Calculations on HCl adsorbed on amorphous SiO2 with 4.1 OH per nm² (coverage 0.69 per nm², intact) with RPA@PBEsol//r²SCAN+rVV10 (remark: not checked against measurements; one small patch, and a learned potential made the glass; the surface is metastable, as it has a lower form) yield an adsorption energy (negative if bound) of -0.31 eV.